formula; symmetry; system; theory; result
rhombohedral ordered RbCl0.5I0.5; #166; -; DFT (LDA); lowest Γ-point phonon frequency excluding acoustic modes (imaginary reported as negative) 70.65 cm-1
rhombohedral ordered AlP0.5As0.5; #160; -; DFT-PBEsol; "lowest Γ-point phonon frequency excluding acoustic modes (imaginary reported as negative) 85.20 cm-1; average high-frequency dielectric constant 8.897"
orthorhombic Hf2ZrNb2N5; #71; -; SevenNet-0 (machine-learned potential); lowest Γ-point phonon frequency excluding acoustic modes (imaginary reported as negative) -159.9 cm-1
tetragonal ordered CdSe0.5S0.5; #115; -0.75% isotropic strain within the (001) plane; DFT-PBE; lowest Γ-point phonon frequency excluding acoustic modes (imaginary reported as negative) 47.41 cm-1
m-hafnia; -; -; DFT-PBE; lowest Γ-point phonon frequency excluding acoustic modes (imaginary reported as negative) 107.2 cm-1
ReSSe; R3m; -; rVV10; lowest Γ-point phonon frequency excluding acoustic modes (imaginary reported as negative) 155.9 cm-1
β-gallium(II) selenide; -; +0.8% isotropic strain within the (0001) plane; PBE+D3(BJ); lowest Γ-point phonon frequency excluding acoustic modes (imaginary reported as negative) 19.36 cm-1
trigonal AgSbSeTe; #156; -; DFT-PBE; lowest Γ-point phonon frequency excluding acoustic modes (imaginary reported as negative) 41.84 cm-1
Ba2SeS; P4/mmm; -; DFT-PBE; lowest Γ-point phonon frequency excluding acoustic modes (imaginary reported as negative) 57.12 cm-1
orthorhombic Zr3Si3N8; #44; -; DFT-PBE; "lowest Γ-point phonon frequency excluding acoustic modes (imaginary reported as negative) -74.74 cm-1; average high-frequency dielectric constant 7.849; long-wavelength index of refraction (isotropic average) 2.801"
trigonal ordered Ge0.25Si0.75; #156; 1 GPa; GFN1-xTB (tight binding); lowest Γ-point phonon frequency excluding acoustic modes (imaginary reported as negative) 74.35 cm-1
wurtzite indium(III) nitride; -; -; LAK; lowest Γ-point phonon frequency excluding acoustic modes (imaginary reported as negative) 56.85 cm-1
ScGe3B3; R3m; -; PET-OMat-S (machine-learned potential); lowest Γ-point phonon frequency excluding acoustic modes (imaginary reported as negative) 80.61 cm-1
rhombohedral ordered Ga0.5Al0.5As0.5Sb0.5; #160; -; DFT-PBEsol; lowest Γ-point phonon frequency excluding acoustic modes (imaginary reported as negative) 53.24 cm-1
rhombohedral LuAl2GaO6; #146; -; DFT-PBEsol; lowest Γ-point phonon frequency excluding acoustic modes (imaginary reported as negative) 146.7 cm-1
InSbSeTe2; -; two-dimensional (2D) nanosheet, +6% equibiaxial in-plane strain; revPBE; lowest Γ-point phonon frequency excluding acoustic modes (imaginary reported as negative) -40.86 cm-1
monoclinic ordered Ge0.25Si0.75O2; #12; -1.6% isotropic strain within the (001) plane; rigid-ion Morse (force field); lowest Γ-point phonon frequency excluding acoustic modes (imaginary reported as negative) 207.6 cm-1
tetragonal LaCuAl3; #107; keeping the LaAuAl3 lattice; DFT-PBE; lowest Γ-point phonon frequency excluding acoustic modes (imaginary reported as negative) 93.84 cm-1
AlCu; R-3m; +2.4% uniaxial strain along [0001], other dimensions held; PW91; lowest Γ-point phonon frequency excluding acoustic modes (imaginary reported as negative) 155.2 cm-1
rhombohedral ordered Sn0.125Si0.875; #146; 6 GPa; GFN1-xTB (tight binding); lowest Γ-point phonon frequency excluding acoustic modes (imaginary reported as negative) 52.27 cm-1
trigonal Cd2ZnSeTe2; #156; -; PET-OMat-S+D3(BJ) (machine-learned potential); lowest Γ-point phonon frequency excluding acoustic modes (imaginary reported as negative) 22.58 cm-1
cubic AgSn2; #225; keeping the IrSn2 lattice; revPBE; lowest Γ-point phonon frequency excluding acoustic modes (imaginary reported as negative) 138.5 cm-1
TaS2; -; sheet; PET-OMat-S (machine-learned potential); lowest Γ-point phonon frequency excluding acoustic modes (imaginary reported as negative) 196.8 cm-1
rhombohedral ordered Hg0.5Zn0.5Se0.5Te0.5; #160; -3% isotropic strain within the (10-10) plane; DFT-r2SCAN; lowest Γ-point phonon frequency excluding acoustic modes (imaginary reported as negative) 17.47 cm-1
tetragonal ordered GaP0.25As0.5Sb0.25; #121; keeping the In4PAs2Sb lattice; DFT-PBE; lowest Γ-point phonon frequency excluding acoustic modes (imaginary reported as negative) 80.02 cm-1
rutile iridium dioxide; -; +1.5% equibiaxial strain in (001), other strain components zero; DFT-PBEsol; lowest Γ-point phonon frequency excluding acoustic modes (imaginary reported as negative) 176.8 cm-1
rhombohedral ordered Sr0.2Ca0.8S; #166; -; PET-OMAD-S (machine-learned potential); lowest Γ-point phonon frequency excluding acoustic modes (imaginary reported as negative) 72.38 cm-1
half-Heusler YNiBi; -; +3% equibiaxial strain in (001), other strain components zero; DFT-PBEsol; lowest Γ-point phonon frequency excluding acoustic modes (imaginary reported as negative) 130.8 cm-1
orthorhombic tin(II) sulfide; #62; [001] axis strained uniaxially by +1%; DFT-PBEsol; lowest Γ-point phonon frequency excluding acoustic modes (imaginary reported as negative) 36.55 cm-1
orthorhombic AuAg3In3Ga; #38; -; PET-OMat-S (machine-learned potential); lowest Γ-point phonon frequency excluding acoustic modes (imaginary reported as negative) 24.94 cm-1
cubic STO; #221; -; RPBE; lowest Γ-point phonon frequency excluding acoustic modes (imaginary reported as negative) -176.2 cm-1
rhombohedral Bi2ScFeO6; #146; -; DFT-PBEsol; lowest Γ-point phonon frequency excluding acoustic modes (imaginary reported as negative) 85.97 cm-1